DFT results

Within HSEsol, Be2MgAs2 (space group P-3m1, no. 164) is found to have a V/N of 15.6 Å³ per atom. Within derived from displacements and Berry phases for the dielectric response (r2SCAN+U), TiCu2Gd2La2O10 (space group P2_1/c, no. 14) is found to have an average frequency of the IR-active modes of 56 cm^-1. Within HSE06 hybrid DFT, GaInZnGeN4 (space group I-4, no. 82) is found to have a net magnetization of 0.00 Bohr magnetons per atom. Within rev-vdW-DF2, Sb2Te5 (space group P-3m1) is found to have a net magnetization of 0.00 Bohr magnetons per atom.